Computed values

Q: What does RPBE on rescaled r²SCAN geometries give for a free-standing 3.13 nm thick (100) film of RhAl (Pm-3m) (21 atomic layers, both faces Al-terminated)?
A: The density of states at the Fermi level is 0.402 states/(eV atom).

Task: estimate the ωB97X-D3(BJ) result for the gas-phase oxidative addition MoCp2 + NH3 → MoH(NH2)Cp2.
Answer: Hirshfeld stockholder charge of the first reactant's molybdenum atom 0.36 e, internuclear distance of the reacting N–H bond in the second reactant 1.01 Å, Mayer bond order (MBO) of the reactive N–H bond in the second reactant 1.00 and Hirshfeld (stockholder) charge of nitrogen in the second reactant -0.33 e